## EuCsS2 (P63/mmc, No. 194)
r²SCAN+rVV10 results
states at the Fermi level: 0.66 per eV per atom

## Bi2InK2Cs (Ibam, No. 72)
r²SCAN+rVV10 results
field gradient Vzz (Bi): -52.6 ×10²¹ V/m²
field gradient's asymmetry (Bi): 0.42
quadrupole coupling size (Bi): 537 MHz
highest NQR line (Bi): 88.2 MHz

## Cu2LaBa2TlO7 (Pmm2, No. 25)
r²SCAN+U results
nearest neighbours (Cu–O): 1.97 Å
nearest neighbours (Tl–O): 2.11 Å
nearest neighbours (La–O): 2.52 Å
nearest neighbours (Ba–O): 2.62 Å

## CoMn3B4 (Pm, No. 6)
r2SCAN meta-GGA results
bulk modulus: 260 GPa

## NpNaK2O4 (P2/m, No. 10)
r2SCAN meta-GGA results
electron mass (along b): 3.5 m_e

## Ti2Pt2SnGe (Pm)
r2SCAN meta-GGA results
distance to the next valence band: 0.00 eV

## Co2As2O7 (P1)
r²SCAN+U shifted to the HSE06 gap results
refractive index at 589 nm (at 32° from a): 1.89
refractive index at 589 nm (at 38° from b): 1.90
refractive index at 589 nm (at 50° from c): 1.91

## RbAuS3 (C2/c)
r²SCAN+rVV10 results
electron effective mass: 0.77 m_e